Task: estimate the r2SCAN+rVV10 result for a neutral Hg vacancy defect in ordered Mg0.5Hg0.5Te (#156).
Answer: change of the net moment by a vacancy 0.00 μB

Q: What does r2SCAN give for a neutral S vacancy defect in K4Pd3S2 (#164)?
A: The change of the net moment by a vacancy is 0.00 μB.

Task: estimate the PBEsol result for a neutral Co vacancy defect in Zr12Co15Al32 (#123).
Answer: change of the net moment by a vacancy 0.00 μB

Task: estimate the r2SCAN result for a neutral Ca vacancy defect in Ca3SnTe4 (#221).
Answer: change of the net moment by a vacancy 0.00 μB

Task: estimate the r2SCAN result for a neutral N vacancy defect in MgZr2N (#194).
Answer: change of the net moment by a vacancy 0.00 μB

Q: What does r2SCAN give for a neutral O vacancy in Mg3Ni4ScTi8O24 (R-3)?
A: The change of the net moment by a vacancy is 0.00 μB.

Q: What does r2SCAN give for a neutral Cu vacancy defect in Cu2NiFeS4 (#111)?
A: The change of the net moment by a vacancy is 0.00 μB.

Task: estimate the r2SCAN+U result for a neutral Mo vacancy defect in Mo3(P2O7)2 (#2).
Answer: change of the net moment by a vacancy 6 μB